First-principles data

HSE06 hybrid DFT predicts that IrPdCuAl (space group F-43m, No. 216) (-0.5% uniaxial strain along [110]) has a frequency of the lowest Γ-point optical mode (negative values denote imaginary frequencies) of 159.2 1/cm.